Calculated properties

We ran DFT-HSE06 on a La<sub>Mo</sub> center in 2H-MoS<sub>2</sub> in P6<sub>3</sub>/mmc (remark: not converged with the cell's size; less sure for a partly filled d or f shell; not checked against measurements) and found that its transition level below conduction band (-1/-2) is 0.67 eV.

We ran HSE06 (relaxed in HSE06) on an O vacancy in amorphous Ga-Zn oxide (Ga:Zn = 1:5) (mean over sites) (remark: a learned potential made the glass; not checked against measurements; the RPA puts such levels lower in energy) and found that its transition level below conduction band (+2/0) is 0.32 eV and its transition level below conduction band (+2/0, after any downhill hop at each charge) is 0.16 eV.

We ran DFT-HSE06 on Cl_O in amorphous In-Ga-Zn-O (In:Ga:Zn = 1:4:1) (site average) (remark: a learned potential made the glass; not checked against measurements; some of its traps are shallow in r2SCAN, and may ionise in a larger cell) and found that its transition level below conduction band (+1/-1) is -0.48 eV.

When O at an interstitial site in a-InGaZnO<sub>4</sub> (at a site where it rests at charge 0 as a peroxide ion, with O bonded to Ga at 2.00 Å, Zn at 2.28 Å, and O bonded to Ga at 1.93 Å, Zn at 2.14 Å, In at 2.43 Å) is calculated with DD-PBE0 (remark: a learned potential made the glass; not checked against measurements, and a related check on crystals missed; one site in one model), the transition level below conduction band (0/-2) is 1.40 eV.